Simulation summary

Crystal	Symmetry	Functional	Result
Zn2(SO3)(SO4)	P-1	r2SCAN + SOC	SOC-induced valence-band spin splitting 0.00 meV; valence-band spin-splitting strength αv 0.00 eV Å; conduction band spin-splitting energy 0.00 meV; spin-splitting coefficient α for conduction electrons 0.00 eV Å
Ag3TeSe3Br	R3m	r2SCAN + SOC	SOC-induced valence-band spin splitting 0.00 meV; valence-band spin-splitting strength αv 0.05 eV Å; conduction band spin-splitting energy 14 meV; spin-splitting coefficient α for conduction electrons 0.42 eV Å
Mo2CrSi6	C222	r2SCAN + SOC	SOC-induced valence-band spin splitting 0.00 meV; conduction band spin-splitting energy 0.00 meV; spin-splitting coefficient α for conduction electrons 0.11 eV Å
AcMgON	Pca21	r2SCAN + SOC	SOC-induced valence-band spin splitting 1 meV; conduction band spin-splitting energy 10 meV; spin-splitting coefficient α for conduction electrons 0.21 eV Å
Lu2O2S (lutetium oxysulfide)	P-3m1	r2SCAN + SOC	SOC-induced valence-band spin splitting 0.00 meV; valence-band spin-splitting strength αv 0.00 eV Å; conduction band spin-splitting energy 0.00 meV; spin-splitting coefficient α for conduction electrons 0.00 eV Å
NbS2ICl	P-1	r2SCAN + SOC	SOC-induced valence-band spin splitting 0.00 meV; valence-band spin-splitting strength αv 0.00 eV Å; conduction band spin-splitting energy 0.00 meV; spin-splitting coefficient α for conduction electrons 0.00 eV Å
ScSeO4	Pc	r2SCAN + SOC	SOC-induced valence-band spin splitting 0.00 meV; conduction band spin-splitting energy 0.00 meV
pyrochlore bismuth pyrostannate	-	r2SCAN + SOC	SOC-induced valence-band spin splitting 0.00 meV; valence-band spin-splitting strength αv 0.00 eV Å; conduction band spin-splitting energy 0.00 meV; spin-splitting coefficient α for conduction electrons 0.00 eV Å